C, sheet by LDA -> electron work function 4.44 eV
(001) face-centered cubic Pd surface, 9.7 Å slab by GGA-PBE -> electron work function 4.93 eV [experiment: Pd (Fm-3m): work function = 5.12 eV (given as minus the chemical potential of the bulk metal)]
(110) β-SbO2 surface, 10.1 Å slab by GGA-PBE -> electron work function 5.76 eV
(010) SnSi5C2 surface in Cm, 5.4 Å slab by GGA-PBE -> electron work function 4.93 eV
PdAsSe in P213, (110) surface, 8.6 Å film by WC -> electron work function 5.11 eV
(100) YRu2Si2 surface in I4/mmm, 8.3 Å slab by GGA-PBEsol -> electron work function 4.48 eV
MgIn5, (10-10) film, about 10 Å thick ({11-20} on the underlying hexagonal axes), with Cd for the outermost In by GGA-PBE -> electron work function 3.85 eV
TaWS4, sheet by revPBE -> electron work function 5.78 eV
ZnGa2S4, In substituting for Zn in a sheet, 1 in 4 by PBE+D3 -> electron work function 3.49 eV
(0001) Te-I surface, 17.9 Å slab by HSE06 -> electron work function 4.83 eV [experiment: Te (P3121): work function = 4.7 eV (contact potential)]
Sn3SiGeC3 in P3m1, sheet, 2-layer by vdW-DF2 (remark: doubtful) -> electron work function 4.05 eV
1T-TiSSe in P3m1, sheet, 2 layers by r2SCAN+SOC -> electron work function 5.58 eV
FePTe3 in R-3, sheet, 2 layers by rev-vdW-DF2 (remark: doubtful) -> electron work function 4.77 eV
In3GaSe3S, Pb substituting for In (next to 1 In, 1 S and 2 Se) in a sheet, 8.33% Pb by rev-vdW-DF2 -> electron work function 5.04 eV
(10-10) HfZr2CN2 surface in P-3m1, 8.4 Å slab by GGA-PBE -> electron work function 3.69 eV
Ge2BiSb3Te8 in Pm, sheet, 2-layer by LDA (remark: doubtful) -> electron work function 4.54 eV
Ta2Sn2Se5S3, sheet by WC -> electron work function 5.25 eV
(001) pseudobrookite-type Ti3O5 surface, 14.6 Å slab by r²SCAN -> electron work function 2.97 eV
TiSn2Se6, Al_Sn center in a sheet, 1 out of 6 by r²SCAN -> electron work function 6.15 eV
(010) ZrNb2 surface in Fmmm, 14.8 Å slab by r2SCAN+SOC -> electron work function 4.35 eV
(001) CoCu2 surface in I4/mmm, 22.5 Å slab by GGA-PBE -> electron work function 4.54 eV
(10-11) Au4Ag surface in R-3m, 7.6 Å slab by GGA-PBE -> electron work function 4.99 eV
(11-20) Si2CGe surface in R3m, 6.9 Å slab by WC -> electron work function 4.43 eV
GeS, As_S center in a sheet, 1 out of 16 by GGA-PBEsol -> electron work function 4.51 eV
Ga2PBr, sheet by rev-vdW-DF2 -> electron work function 5.52 eV
delta-WN in P-6m2, (11-20) surface, 8.5 Å film by GGA-PBE -> electron work function 4.52 eV [experiment: WN (phase not stated): work function = 5 eV]
(100) TaNb3N4 surface in Imm2, 5.9 Å slab by GGA-PBEsol -> electron work function 4.17 eV
(11-20) IrCu surface in R-3m, 4.0 Å slab by r²SCAN -> electron work function 4.42 eV
Mo6C5 in C2/m, (110) surface, 13.3 Å film by GGA-PBE -> electron work function 3.95 eV
(100) AlSb surface in I-4m2, 8.2 Å slab by r²SCAN -> electron work function 4.46 eV [experiment: AlSb (zincblende, F-43m): work function = 4.86 eV]
(100) GaAl5 surface in C2/m, 18.1 Å slab by r²SCAN -> electron work function 4.31 eV
(010) RhWO2S2 surface in Cmmm, 16.0 Å slab by GGA-PBE -> electron work function 5.55 eV